Computed values

- Si4As7N (R3): PET-OMat-S (machine-learned potential) energy of formation 0.14 eV/atom
- ZrW2MoSi8 (Pmmm): DFT (LDA) (remark: doubtful: it includes the strain energy of another functional's geometry) energy of formation -0.45 eV/atom
- TiPt2Se4Te2 (P-3m1): DFT-PBEsol (remark: doubtful: it includes the strain energy of another functional's geometry) energy of formation -0.56 eV/atom
- RbCs4F5 (C2/m): DFT-r2SCAN energy of formation -2.86 eV/atom
- Ba2ZnSbO6 (Fm-3m): DFT-HSE06 (remark: doubtful: it includes the strain energy of another functional's geometry) energy of formation -1.89 eV/atom
- Ti3PtN (Pmmm): DFT-PBEsol energy of formation -1.18 eV/atom
- AlPbO3 (P-31m): MS-PBEl energy of formation -1.81 eV/atom
- Ca3Al4Ga2 (P-62m): DFT-HSE06 (remark: doubtful: it includes the strain energy of another functional's geometry) energy of formation -0.35 eV/atom
- CaSc2Ni3 (P4/mmm): DFT-HSE06 energy of formation -0.33 eV/atom
- RbMgBi (P4/nmm): PBEsol+D3 energy of formation -0.52 eV/atom
- Ta2WReP4 (P-6m2): DFT-HSE06 (remark: doubtful: it includes the strain energy of another functional's geometry) energy of formation -0.68 eV/atom
- TiRhAl2 (P-6m2): DFT (LDA) energy of formation -0.52 eV/atom
- LiYSTe (P3m1): MACE-MPA-0 (machine-learned potential) energy of formation -1.59 eV/atom
- HfNiGe (Pnma): DFT-PBEsol energy of formation -0.81 eV/atom
- Cu2ZnIn2Se2S3 (Cm): SCAN+rVV10 (remark: doubtful: it includes the strain energy of another functional's geometry) energy of formation -0.63 eV/atom
- CrCu3 (Fm-3m): AM05 (remark: not the ground state) energy of formation 0.31 eV/atom